[r2SCAN+rVV10] CF2 on the 0.25 ML fcc-O (2×2) precovered Ir(111) surface, coverage 0.98 × 10¹⁴ cm⁻², molecular state (remark: at best metastable, as a reacted form is lower in r2SCAN+rVV10): shortest bond from adsorbate C to surface Ir = 1.87 Å, maximum change in C–F bond length upon adsorption = 0.002 Å